Simulation summary

| Formula | Space group | System | Functional | Remark | CBM effective mass [m₀] |
|---|---|---|---|---|---|
| Cu₂CaGeS₂Se₂ | C2, No. 5 | - | TASK | - | 0.82 |
| C₁₇H₂₂B₁₀ | P1̄, No. 2 | - | LDA | doubtful | 6.02 |
| Ba₂MnP₂O₈ | C2/m, No. 12 | -0.8% (001) biaxial strain | PBEsol | - | 1.80 |
| Ca₄Ti₃O₁₀ | I4/mmm, No. 139 | - | r2SCAN | - | 0.64 |
| tetragonal CHN | I4mm | at 1 GPa | MS-PBEl | - | 1.03 |
| LiICl₂ | P6₃/mmc, No. 194 | 0.5 GPa | rSCAN | - | 0.53 |
| Mg₂Cd₂S₃Se | R3m, No. 160 | - | PBEsol | - | 0.16 |
| C₂₂H₁₈N₄O₆S₂ | P2₁/c, No. 14 | uniaxial ε_[100] = +1.5%, ε⊥ = 0 | r²SCAN+D3(BJ) | doubtful | 5.34 |
| RbScS₂ | P6₃/mmc, No. 194 | fixed CsScS₂ cell | PBEsol | - | 0.68 |
| C₁₀H₂F₄O₂S | P1̄, No. 2 | - | r²SCAN+D3(BJ) | - | 1.07 |
| Sr4ZnCdPb4O2S12 | P-4 | - | LDA | - | 0.17 |
| C₆Cl₈O₄ | P1̄, No. 2 | 3 GPa | r²SCAN+D3(BJ) | doubtful | 5.29 |